Pd₂ZrSc in No. 225 by DFT (r2SCAN) -> energy of formation -0.7 eV per atom
AuK₂H₅ in No. 123 by DFT (PBE) -> energy of formation -0.1 eV per atom
huntite-type erbium iron borate in No. 155 by r²SCAN+U -> energy of formation -2.5 eV per atom
ThNi₂BaO₆ in No. 225 by r²SCAN+U -> energy of formation -2.3 eV per atom
Ga₃OsTb in No. 221 by DFT (PBE) -> energy of formation -0.5 eV per atom
MoVNbO₈ in No. 1 by DFT (r2SCAN) -> energy of formation -2.4 eV per atom
ReV₄As₄ in No. 87 by DFT (r2SCAN) -> energy of formation -0.5 eV per atom
Tc₂CrNaO₆ in No. 8 by hybrid DFT (HSE06) -> energy of formation -1.8 eV per atom
Os₂PaSi₂ in No. 139 by DFT (r2SCAN) -> energy of formation -0.8 eV per atom
Er5C2N2 in C2/m by DFT-LDA -> energy of formation -1.1 eV per atom
P₃N₃Br₈ in No. 1 by r²SCAN+D4 -> energy of formation -0.3 eV per atom
VMo2O6 in P42/mnm by DFT (r2SCAN) -> energy of formation -2.3 eV per atom
AuCuBr₄ in No. 84 by r²SCAN+rVV10 -> energy of formation -0.3 eV per atom
Li₂BC₅ in No. 10 by DFT (PBE) -> energy of formation -0.1 eV per atom
Ni₂Co₁₅Y₂ in No. 12 by DFT (r2SCAN) -> energy of formation -0.1 eV per atom
Tl2O2(CO3) in Fmm2 by r²SCAN+rVV10 -> energy of formation -1.0 eV per atom
Al₄ULu in No. 216 by DFT (PBE) -> energy of formation -0.2 eV per atom
iron antimonate (FeSbO₄) in No. 65 by r²SCAN+U -> energy of formation -1.7 eV per atom
La2BeO4 in P21/m by DFT (r2SCAN) -> energy of formation -3.4 eV per atom
CoK₂H₆ in No. 139 by DFT (r2SCAN) -> energy of formation -0.2 eV per atom
Na3Fe2SbO6 in C2/m by DFT (PBE) -> energy of formation -1.4 eV per atom
Al₂O₂ClF in No. 4 by r²SCAN+rVV10 -> energy of formation -3.0 eV per atom
Mn₇O₁₂ in No. 12 by r²SCAN+U -> energy of formation -1.9 eV per atom
Mn₃NiSe₄ in No. 31 by DFT (r2SCAN) -> energy of formation -0.7 eV per atom
Sn₂NbTi₃B₄ in No. 187 by DFT (PBE) -> energy of formation -0.7 eV per atom
GeB4O7 in P1 by DFT (r2SCAN) -> energy of formation -2.3 eV per atom
CoNiKSe₂ in No. 21 by r²SCAN+rVV10 -> energy of formation -0.6 eV per atom
Ru₂NaP₂ in No. 139, spin polarisation off by DFT (r2SCAN) -> energy of formation -0.7 eV per atom
Be₂MgSe₃ in No. 36 by r²SCAN+rVV10 -> energy of formation -1.1 eV per atom
LuPaIr2 in Cm by DFT (r2SCAN) -> energy of formation -1.0 eV per atom
BaSiH₂ in No. 62 by r²SCAN+rVV10 -> energy of formation -0.5 eV per atom
CuPdO2 in Pmna by DFT (r2SCAN) -> energy of formation -0.7 eV per atom